Q: What does GGA-PBE give for Co2Pd3Si10 in I4/mmm (on the lattice of Co2Ni3Si10)?
A: The density of states within about 0.4 eV of the Fermi level is 0.166 states/eV per atom.

Q: What does r²SCAN give for GeTaCSn in P3m1, trigonal?
A: The density of states within about 0.4 eV of the Fermi level is 0.450 states/eV per atom.

Task: estimate the LDA result for SbB₇P₈ in Pmm2, orthorhombic.
Answer: density of states within about 0.4 eV of the Fermi level 0.236 states/eV per atom

Task: estimate the GGA-PBEsol result for HfMo₅CN₅ in P3m1, trigonal (-1.5% biaxial strain in the (0001) plane).
Answer: density of states within about 0.4 eV of the Fermi level 0.403 states/eV per atom

Q: What does r²SCAN give for Hf2ZrNbO8 in P2 (remark: doubtful)?
A: The density of states within about 0.4 eV of the Fermi level is 0.325 states/eV per atom.

Q: What does GFN1-xTB (tight binding) give for WS₂ (tungsten disulfide) in P2₁/c, monoclinic?
A: The density of states within about 0.4 eV of the Fermi level is 0.236 states/eV per atom.

Task: estimate the GGA-PBE result for Cu₂SSe in P3m1, trigonal (+1.5% uniaxial strain along [0001], other dimensions held).
Answer: density of states within about 0.4 eV of the Fermi level 0.353 states/eV per atom, energy relative to the unstrained cell 1.503 meV/atom and uniaxial stress, positive in tension 1.888 GPa

Task: estimate the rev-vdW-DF2 result for AlB₃P₄ in Imm2, orthorhombic.
Answer: density of states within about 0.4 eV of the Fermi level 0.187 states/eV per atom

Task: estimate the LDA result for Ga2NSb in P3m1.
Answer: density of states within about 0.4 eV of the Fermi level 0.312 states/eV per atom

Q: What does LAK give for Ru₂CoNiSi₈ in P2/m, monoclinic?
A: The density of states within about 0.4 eV of the Fermi level is 0.360 states/eV per atom.

Q: What does GGA-PBEsol give for Mo₄GaTe₈ in F4̄3m, cubic (+2% biaxial strain in the (001) plane) (remark: doubtful: the average over energy may be far from the value at the Fermi level itself, and can even change the other way)?
A: The density of states within about 0.4 eV of the Fermi level is 0.397 states/eV per atom and the spin polarisation near the Fermi level is -20.07 %.

Task: estimate the GGA-PBE result for WSiC₂ in P3m1, trigonal (-0.5% uniaxial strain along [11-20]).
Answer: density of states within about 0.4 eV of the Fermi level 0.332 states/eV per atom

Task: estimate the r²SCAN result for Al₄HfZrC₅ in R3m, rhombohedral.
Answer: density of states within about 0.4 eV of the Fermi level 0.136 states/eV per atom

Task: estimate the GGA-PBEsol result for ZrPt₃Se₅Te₃ in P3m1, trigonal (+2% biaxial strain in the (0001) plane).
Answer: density of states within about 0.4 eV of the Fermi level 0.342 states/eV per atom

Task: estimate the LDA result for Co₂PtNiP₂ in P6̄2m, hexagonal.
Answer: density of states within about 0.4 eV of the Fermi level 0.574 states/eV per atom

Q: What does r²SCAN give for LaGa₃ in Pm3̄m, cubic?
A: The density of states within about 0.4 eV of the Fermi level is 0.460 states/eV per atom, the shear modulus (Hill average) is 34.53 GPa, the Young's modulus (Hill average) is 87.73 GPa, the elastic constant C11 is 112.3 GPa, the elastic constant C12 is 39.44 GPa and the elastic constant C44 is 33.32 GPa.